DFT results

LaY₅Sb₆ [No. 12], (101̄) face, outermost layer LaY₅Sb₆, subsurface LaY₅Sb₆ | r2SCAN+rVV10 | outward relaxation of surface Sb atoms relative to the slab center 0.10 Å | outward relaxation of surface Y atoms relative to the slab center -0.15 Å | outward relaxation of surface La atoms relative to the slab center 0.03 Å
Cs2Fe(SO4)2·6H2O [P21/c], (10-2) surface, ending in H (out of OH) over O, 2 H, H, O (out of OH) and OH | r2SCAN+U | outward relaxation of surface H atoms relative to the slab center 0.20 Å
KEuPdO₃ [No. 12], (201) face, outermost layer O, subsurface Eu | DFT-r2SCAN | outward relaxation of surface O atoms relative to the slab center -0.18 Å
AlGeTe3 [P-31m], (0001) surface, ending in 3 Te over Ge | r2SCAN+rVV10 | outward relaxation of surface Te atoms relative to the slab center -0.01 Å
Zr₆O₂N [No. 58], (001) face, outermost layer Zr₂O, subsurface Zr₂N | DFT-r2SCAN | outward relaxation of surface O atoms relative to the slab center -0.25 Å | outward relaxation of surface Zr atoms relative to the slab center -0.08 Å
LaY5S6 [C2/m], (10-1) surface, ending in LaY5S6 over LaY5S6 | DFT-r2SCAN | outward relaxation of surface Y atoms relative to the slab center -0.20 Å | outward relaxation of surface La atoms relative to the slab center -0.05 Å
rock-salt NbC [No. 225], (100) face, outermost layer NbC, subsurface NbC | DFT-r2SCAN | outward relaxation of surface Nb atoms relative to the slab center -0.15 Å | outward relaxation of surface C atoms relative to the slab center 0.02 Å
Cu₂GeSeS₂ [No. 44], (010) face, outermost layer Cu, subsurface S | DFT-r2SCAN | outward relaxation of surface Cu atoms relative to the slab center -0.52 Å